Computed values

Crystal	Symmetry	System	Method	Remark	Result
monoclinic ZrO₂	P2₁/c	N_O-Ge_Zr pair, charge +3, at a 3-fold site of O, C1 symmetry, local vibrational mode: the only one	PBEsol at r2SCAN's lattice	its lab check passed, but had no case like this	harmonic wavenumber 987 cm-1
ligand redistribution SnCl₄(g) + Al(CH₃)₃(g) → Sn(CH₃)Cl₃(g) + Al(CH₃)₂Cl(g)	-	-	r2SCAN-D4//ωB97X-D3(BJ)	not checked against measurements	reaction enthalpy at 298 K -105.8 kJ/mol
Co diffusing along a symmetric Σ5 (210)[001] tilt boundary in BCC niobium	-	-	PBEsol	the same calculation in r2SCAN missed its lab check; may depend on the cell's width	activation energy including any defect formation (along [1-20]) 2.53 eV; activation energy in the easiest direction minus the bulk's -1.00 eV; activation energy in the easiest direction minus the bulk's, plus the segregation energy -1.72 eV
PtAl2	Fm-3m	-	PBEsol + defect scattering theory	not checked against measurements; spin-orbit coupling would change it	residual resistivity per at.% of excess Pt (dilute limit, with interstitial Pt as the compensating defect) 6.36 μΩ cm
Mn + Hg system (two neutral atoms in free space)	-	lowest unrestricted SCF solution located	scalar-relativistic r2SCAN	-	net number of unpaired spins (2.8 Å apart) 5
2H-MoSe2	P63/mmc	Sb on Se's site, in the growth that favours it most, with chemical potentials relative to the elements of -0.06 eV for Sb and -1.13 eV for Se	r2SCAN+rVV10 with HSE06 band edges	not checked against measurements	formation energy with Fermi level at valence band top (charge -1) 1.32 eV; formation energy with Fermi level in mid gap 0.63 eV
SiH2I2 adsorbed on α-cristobalite SiO2(101) with 4.9 single silanols per nm²	-	coverage 0.61 per nm², intact	r2SCAN+rVV10	-	shortest hydrogen bond (O-H···I, from the surface's H to the acceptor) 2.86 Å; largest change in I-Si bond length on adsorption 0.015 Å; largest change in Si-H bond length on adsorption -0.002 Å
reaction CH3NH2* → CH2NH2* + H* on Si-terminated ZrSi2(021) (axes c < a < b)	-	-	rev-vdW-DF2	-	C-H distance in the transition state (breaking bond) 1.68 Å; magnitude of the transition state's imaginary frequency (rigid slab) 917 cm-1; net Bader charge on the adsorbate in the transition state -0.68 e; zero-point correction to the forward barrier -0.19 eV
TaN	P6̄m2	diffusion of interstitial Al	r²SCAN	not checked against measurements	migration barrier (within the (001) plane) 2.75 eV; upper bound on the migration barrier (in all three dimensions) 4.25 eV; solution energy at the highest saddle (against bulk Al) 12.37 eV
the gas-phase dissociative ionization e⁻ + IrOBr2 → IrOBr + Br⁺ + 2 e⁻	-	-	r2SCAN-D4//ωB97X-D3(BJ)	not checked against measurements; includes a large, rough spin-orbit shift	thermochemical threshold energy at 0 K 14.71 eV
5-layer stack of WS2 in AbA CaC AbA CaC AcA stacking	-	stacking sequence read from the bottom up, capital letters denote anions	LDA	not checked against measurements	mean electrostatic potential at layer 2's atoms minus layer 1's (from the bottom) 90.4 mV; mean electrostatic potential at layer 3's atoms minus layer 2's (from the bottom) -77.1 mV; mean electrostatic potential at layer 4's atoms minus layer 3's (from the bottom) 76.7 mV; mean electrostatic potential at layer 5's atoms minus layer 4's (from the bottom) -12.2 mV
gas-phase dissociation HfMe(NMe2) → Hf(NMe2) + CH3	-	-	B2GP-PLYP-D3(BJ)//ωB97X-D3(BJ)	not checked against measurements; the spin-orbit correction may lower a closed shell slightly too much	bond dissociation energy at 0 K 3.02 eV
cleavage of the Si–O bond by HF in water for the Si(OSiH₃)F₂-OSiH₃ cluster model of SiO₂	-	extra explicit waters: 4, etchant: 1 M, mechanism: associative	PBE0-D3(BJ)/SMD//B3LYP-D4	this method missed its lab check; the change with temperature is unreliable	log10 of the Eyring rate per bond in s⁻¹ (80 °C, 1 mol/L of etchant) 3.3
the gas-phase dissociative electron attachment e⁻ + SeMeCl → SeMe⁻ + Cl	-	-	B2GP-PLYP-D3(BJ)//ωB97X-D3(BJ)	not checked against measurements	thermochemical threshold energy at 0 K 0.89 eV
Mo substituting for Rh at the Σ3 (112)[11̄0] symmetric tilt grain boundary in RhAl with the CsCl structure	-	0.87 nm² per solute atom	r²SCAN	not checked against measurements	segregation energy from a substitutional site in bulk RhAl (negative if bound) (most stable site) -0.26 eV
P_In defect near the interface between Al₂O₃ and In-terminated InP(001)	-	0.9 Å into the InP from interface 1, the upper cation-terminated (001) face of InP against Al2O3, at a site bonded to 3 O + 2 P, Fermi level at the VBM of InP, against black P and tetragonal In	r²SCAN	one site in one model; a charge may be bound only by the small cell; not checked against measurements	formation energy (charge -2) 4.95 eV